{"compound": "U2PN2", "space_group": "I4/mmm", "method": "DFT-LDA", "remark": "doubtful", "frequency of the lowest Γ-point optical mode (negative values denote imaginary frequencies) [cm^-1]": 86.87}
{"compound": "TaHf5GeC3", "space_group": "P3m1, trigonal", "method": "r2SCAN meta-GGA", "density of states within about 0.2 eV of the Fermi energy [states/eV per atom]": 0.442}